Simulation summary

* the first transition state in the aqueous cleavage of the Si-H bond of Si(CH3)3-H (a cluster model of hydrogen-rich SiC or SiCO) by F⁻, 3 further explicit waters, etchant at 1 mol/L, associative path; at this point: Si-F forms: ωB97M-V/SMD//B3LYP-D4 Si-H Wiberg bond order (bond to the leaving group) 0.72, intrinsic atomic orbital charge on the central Si 1.27 e, intrinsic atomic orbital charge on the leaving H -0.32 e, Si-F Wiberg bond order (forming bond) 0.20
* transition state in the aqueous oxidation of the Si-H bond of Si-H on the dimer of a nine-atom cage cut from Si(100) and capped with H (a cluster model of silicon) by H2O2 with HCl, 3 further explicit waters, etchant at 1 mol/L, its parts already together, one-step oxidation; at this point: Si-O forms, H-O forms, Si-H breaks, O-O breaks and H transfer: ωB97M-V/SMD//B3LYP-D4 (remark: probably too high, as this functional overestimates saddles with a long O-O bond) Si-H Wiberg bond order (bond to the leaving group) 0.68, intrinsic atomic orbital charge on the central Si 0.09 e, intrinsic atomic orbital charge on the leaving H 0.00 e, Si-O Wiberg bond order (forming bond) 0.11
* intermediate in the aqueous cleavage of the Si-H bond of Si(OH)-H on an edge of a ten-atom cage cut from silicon and capped with H, as on a (100) face (a cluster model of silicon) by NH2O⁻, 3 further explicit waters, etchant at 1 mol/L, associative path; at this point: adduct: ωB97M-V/SMD//B3LYP-D4 Si-H Wiberg bond order (bond to the leaving group) 0.83, intrinsic atomic orbital charge on the central Si 0.95 e, intrinsic atomic orbital charge on the leaving H -0.20 e
* intermediate in the aqueous oxidation of the Si-H bond of SiH2(GeH3)-H (a cluster model of SiGe) by H2O2 with HF, 3 further explicit waters, etchant at 1 mol/L, its parts already together, multistep oxidation; at this point: adduct: ωB97M-V/SMD//B3LYP-D4 Si-H Wiberg bond order (bond to the leaving group) 0.89, intrinsic atomic orbital charge on the central Si 0.63 e, intrinsic atomic orbital charge on the leaving H -0.18 e, Si-O Wiberg bond order (new bond) 0.30